First-principles data

rhombohedral ScGdTe2 (space group R-3m), +0.8% [1-100] uniaxial strain; DFT-PBEsol; volume: 26.8 Å³/atom